First-principles data

Crystal & Space group & Functional & Result \\
\hline
Mn4SeS3 & Imm2 & r2SCAN & magnetic moment 0.00 Bohr magnetons per atom \\
monoclinic CrFeCsF$_7$ & P2$_1$ & r2SCAN+rVV10 & ΔE$_f$ -2.96 eV atom⁻¹ \\
cubic Be$_4$TiSc & F-43m & PBE & mean atomic volume 12.0 A^3/atom \\
Fe3O5 & C2/c & r2SCAN & ΔE$_f$ -1.54 eV atom⁻¹ \\
tetragonal ordered Cu$_3$Ta$_{0.5}$Nb$_{0.5}$Te$_4$ & P-4m2 & HSEsol & magnetic moment 0.00 Bohr magnetons per atom \\
RbAlF4 & P4/mbm & HSE06 & calculated minimum direct energy gap 9.66 eV \\
Sr(N3)2 & I422 & HSE06 & calculated bandgap 5.22 eV \\
ScIn5 & Fmmm & r2SCAN & crystal density 7.11 g/cm³; energy of cohesion 2.93 eV atom⁻¹; density of states at the Fermi level 0.44 per eV per atom \\